[GGA-PBE] NbMoSe4 (P-6m2), neutral Mo-on-Se antisite (next to 3 Mo), 24-atom cell: density of states within about 0.4 eV of the Fermi level = 0.567 states/eV per atom
[LDA] Pd5Sr (P6/mmm, No. 191), neutral interstitial oxygen, 36-atom cell: density of states within about 0.4 eV of the Fermi level = 0.831 states/eV per atom
[GGA-PBE] TlZr3 (Pm-3n, No. 223): density of states within about 0.4 eV of the Fermi level = 0.955 states/eV per atom
[GGA-PBE] WGeSi (Cm): density of states within about 0.4 eV of the Fermi level = 0.211 states/eV per atom
[GGA-PBE] PtMo3Se8 (Pmm2): density of states within about 0.4 eV of the Fermi level = 0.360 states/eV per atom
[GGA-PBEsol] Ag3Cd (Pm-3m, No. 221) (remark: doubtful): density of states within about 0.4 eV of the Fermi level = 0.256 states/eV per atom, energy of mixing from Cd and Ag in the Fm-3m structure = -59.43 meV/atom
[GGA-PBEsol] LaLiSb2 (P4/nmm, No. 129), yttrium on the lanthanum site, 1 in 8 (remark: doubtful): density of states within about 0.4 eV of the Fermi level = 0.252 states/eV per atom
[r²SCAN] TiSi (Cmmm, No. 65), germanium on the silicon site, 25% Ge: density of states within about 0.4 eV of the Fermi level = 0.567 states/eV per atom
[r2SCAN+rVV10] TiHfS2Se2 (Pm, No. 6), neutral selenium antisite on the sulfur site (next to 2 Hf and 1 Ti), 24-atom cell (remark: doubtful: the average over energy may be far from the value at the Fermi level itself, and can even change the other way): density of states within about 0.4 eV of the Fermi level = 0.110 states/eV per atom
[r2SCAN+SOC] Zr2CN (R-3m, No. 166), silicon on the carbon site, 1 in 8: density of states within about 0.4 eV of the Fermi level = 0.274 states/eV per atom
[GGA-PBE] ReTa (Cmmm, No. 65), molybdenum on the rhenium site, 1 in 16: density of states within about 0.4 eV of the Fermi level = 0.547 states/eV per atom
[r2SCAN+D3(BJ)] SnSi2 (P3m1): density of states within about 0.4 eV of the Fermi level = 0.073 states/eV per atom
[r2SCAN+rVV10] Sc3Th (Pm-3m, No. 221) (remark: doubtful): density of states within about 0.4 eV of the Fermi level = 1.375 states/eV per atom, energy of mixing from Th and Sc in the Fm-3m structure = -20.74 meV/atom
[GGA-PBEsol] Nb2CAs MAX phase: density of states within about 0.4 eV of the Fermi level = 0.350 states/eV per atom
[PW91] AlSrSi (P-6m2, No. 187): density of states within about 0.4 eV of the Fermi level = 0.404 states/eV per atom
[r²SCAN] TiZrGe2Si2 (P2, No. 3), hafnium on the titanium site (10-fold site), 16.7% Hf: density of states within about 0.4 eV of the Fermi level = 0.335 states/eV per atom